the gas-phase dissociative electron attachment e⁻ + InCl2(SMe) → InCl(SMe)⁻ + Cl
functional: ωB97M-V//ωB97X-D3(BJ)
remark: not checked against measurements
0 K thermochemical limit for the reaction: 0.98 eV

gas-phase dissociative electron attachment e⁻ + 1,3,5-C6H3F3 → C6H2F3⁻ (SMILES Fc1[c]c(F)cc(F)c1) + H, parent molecule: 1,3,5-trifluorobenzene
functional: r2SCAN-D4//ωB97X-D3(BJ)
remark: not checked against measurements
0 K thermochemical limit for the reaction: 2.44 eV

gas-phase dissociative ionization e⁻ + AlH2(OEt) → AlH2 + OEt⁺ (rearranged) + 2 e⁻
functional: CCSD(T)//ωB97X-D3(BJ)
remark: not checked against measurements
0 K thermochemical limit for the reaction: 11.33 eV

the gas-phase dissociative electron attachment e⁻ + NbBr → Nb⁻ + Br
functional: r2SCAN-D4//ωB97X-D3(BJ)
remark: not checked against measurements; includes a large, rough spin-orbit shift; an atom's spin-orbit lowering may be too small
0 K thermochemical limit for the reaction: 3.45 eV

gas-phase dissociative electron attachment e⁻ + Co(acac) → Co + acac⁻, acac: acetylacetonato
functional: r2SCAN-D4//ωB97X-D3(BJ)
remark: not checked against measurements
0 K thermochemical limit for the reaction: 1.15 eV

the gas-phase dissociative ionization e⁻ + AlBr3(C2H4) → AlBr2(C2H4)⁺ + Br + 2 e⁻
functional: r2SCAN-D4//ωB97X-D3(BJ)
remark: not checked against measurements
0 K thermochemical limit for the reaction: 10.76 eV

the gas-phase dissociative ionization e⁻ + TeCl2 → TeCl⁺ + Cl + 2 e⁻
functional: B2GP-PLYP-D3(BJ)//ωB97X-D3(BJ)
remark: not checked against measurements
0 K thermochemical limit for the reaction: 11.28 eV

dissociation of an isolated GaF$_3$ molecule into GaF$_2$ and F⁻ upon capture of a free electron
functional: ωB97M-V//ωB97X-D3(BJ)
remark: not checked against measurements
0 K thermochemical limit for the reaction: 1.74 eV

gas-phase dissociative ionization e⁻ + Si(NHSiMe3) → Si⁺ + NHSiMe3 + 2 e⁻
functional: CCSD(T)//ωB97X-D3(BJ)
remark: not checked against measurements
0 K thermochemical limit for the reaction: 12.71 eV

gas-phase ion-pair formation e⁻ + InMeCl2 → InCl2⁻ + CH3⁺ + e⁻
functional: r2SCAN-D4//ωB97X-D3(BJ)
remark: not checked against measurements
0 K thermochemical limit for the reaction: 9.36 eV

NH$_2$⁻ + SiH(NH$_2$) fragmentation channel in DEA to gaseous SiH(NH$_2$)$_2$
functional: CCSD(T)//ωB97X-D3(BJ)
remark: not checked against measurements
0 K thermochemical limit for the reaction: 2.01 eV

electron-induced loss of a singly charged fluorine cation from gas-phase (CF$_3$)$_2$CHOH leaving neutral CF$_3$CH(CF$_2$)OH and 2 free electrons, parent molecule: hexafluoroisopropanol
functional: PBE0-D3(BJ)//ωB97X-D3(BJ)
0 K thermochemical limit for the reaction: 22.59 eV

fragmentation of a free RuH molecule into atomic ruthenium and the H⁻ anion upon electron capture
functional: PBE0-D3(BJ)//ωB97X-D3(BJ)
remark: not checked against measurements; an atom's spin-orbit lowering may be too small
0 K thermochemical limit for the reaction: 1.98 eV

I-atom loss on electron ionization of gaseous GeClI$_2$ (products: GeClI⁺ + I + 2 e⁻)
functional: B2GP-PLYP-D3(BJ)//ωB97X-D3(BJ)
remark: not checked against measurements
0 K thermochemical limit for the reaction: 10.36 eV

dissociation of an isolated WF$_3$Cl$_3$ molecule into WF$_2$Cl$_3$ and F⁻ upon capture of a free electron
functional: PBE0-D3(BJ)//ωB97X-D3(BJ)
remark: not checked against measurements
0 K thermochemical limit for the reaction: 0.80 eV

O-atom loss on electron ionization of gaseous SOI$_2$ (products: SI$_2$⁺ + O + 2 e⁻)
functional: CCSD(T)//ωB97X-D3(BJ)
remark: not checked against measurements
0 K thermochemical limit for the reaction: 12.49 eV

the gas-phase dissociative ionization e⁻ + SnF4(SMe2) → SnF3(SMe2) + F⁺ + 2 e⁻
functional: ωB97M-V//ωB97X-D3(BJ)
remark: not checked against measurements
0 K thermochemical limit for the reaction: 22.10 eV

the gas-phase ion-pair formation e⁻ + Ta(NMe2)4 → Ta(NMe2)3⁺ + NMe2⁻ + e⁻
functional: B2GP-PLYP-D3(BJ)//ωB97X-D3(BJ)
remark: not checked against measurements
0 K thermochemical limit for the reaction: 8.04 eV

gas-phase NH$_3$⁺ formation via e⁻ + BF$_2$(NH$_3$) → BF$_2$ + NH$_3$⁺ + 2e⁻
functional: r2SCAN-D4//ωB97X-D3(BJ)
remark: not checked against measurements
0 K thermochemical limit for the reaction: 10.75 eV

gas-phase dissociative electron attachment e⁻ + InHMe2 → InMe2⁻ + H
functional: CCSD(T)//ωB97X-D3(BJ)
remark: not checked against measurements
0 K thermochemical limit for the reaction: 1.70 eV

the gas-phase dissociative electron attachment e⁻ + InFCl → InCl + F⁻
functional: PBE0-D3(BJ)//ωB97X-D3(BJ)
remark: not checked against measurements
0 K thermochemical limit for the reaction: -0.56 eV

the gas-phase dissociative ionization e⁻ + Rh(CNMe) → Rh⁺ + CNMe + 2 e⁻, CNMe: methyl isocyanide
functional: r2SCAN-D4//ωB97X-D3(BJ)
remark: not checked against measurements; an atom's spin-orbit lowering may be too small
0 K thermochemical limit for the reaction: 10.04 eV

electron-induced loss of a singly charged oxygen cation from gas-phase TiOBr leaving neutral TiBr and 2 free electrons
functional: B2GP-PLYP-D3(BJ)//ωB97X-D3(BJ)
remark: not checked against measurements
0 K thermochemical limit for the reaction: 20.85 eV

gas-phase dissociative electron attachment e⁻ + MgHEt → MgH⁻ + C2H5
functional: r2SCAN-D4//ωB97X-D3(BJ)
remark: not checked against measurements
0 K thermochemical limit for the reaction: 1.37 eV

I-atom loss on electron ionization of gaseous CoI(CO)$_3$ (products: Co(CO)$_3$⁺ + I + 2 e⁻)
functional: PBE0-D3(BJ)//ωB97X-D3(BJ)
remark: not checked against measurements; a ground state's spin is unsure
0 K thermochemical limit for the reaction: 9.64 eV

gas-phase dissociative electron attachment e⁻ + GaHMe2 → GaMe2⁻ + H
functional: r2SCAN-D4//ωB97X-D3(BJ)
remark: not checked against measurements
0 K thermochemical limit for the reaction: 2.43 eV

gas-phase dissociative ionization e⁻ + 1,3-C4H6 → CH2CHCCH2⁺ + H + 2 e⁻, parent molecule: 1,3-butadiene
functional: r2SCAN-D4//ωB97X-D3(BJ)
0 K thermochemical limit for the reaction: 11.60 eV

dissociation of an isolated TaBr$_4$ molecule into TaBr$_3$ and Br⁻ upon capture of a free electron
functional: PBE0-D3(BJ)//ωB97X-D3(BJ)
remark: not checked against measurements; a ground state's spin is unsure
0 K thermochemical limit for the reaction: 0.58 eV

the gas-phase dissociative ionization e⁻ + NbCl5(CO) → NbCl5 + CO⁺ + 2 e⁻
functional: ωB97M-V//ωB97X-D3(BJ)
remark: not checked against measurements
0 K thermochemical limit for the reaction: 14.52 eV

dissociative electron ionization of gaseous Si$_2$H$_5$(NiPr$_2$) to Si$_2$H$_5$, rearranged NiPr$_2$⁺ and 2e⁻, parent molecule: (diisopropylamino)disilane
functional: B2GP-PLYP-D3(BJ)//ωB97X-D3(BJ)
remark: not checked against measurements
0 K thermochemical limit for the reaction: 8.67 eV

gas-phase dissociative ionization e⁻ + AlMe(OMe)2 → Al(OMe)2⁺ + CH3 + 2 e⁻
functional: ωB97M-V//ωB97X-D3(BJ)
remark: not checked against measurements
0 K thermochemical limit for the reaction: 10.43 eV

the gas-phase dissociative ionization e⁻ + ZrCpMe2 → ZrMe2 + Cp⁺ + 2 e⁻
functional: B2GP-PLYP-D3(BJ)//ωB97X-D3(BJ)
remark: not checked against measurements; a ground state's spin is unsure
0 K thermochemical limit for the reaction: 12.92 eV